CrI2 (P2_1), -3% [100] uniaxial strain, lateral dimensions fixed; PBE+D3(BJ); net magnetization 0.00 μB per atom
Fe2OSe (Cmmm); GGA-PBEsol; net magnetization 0.00 μB per atom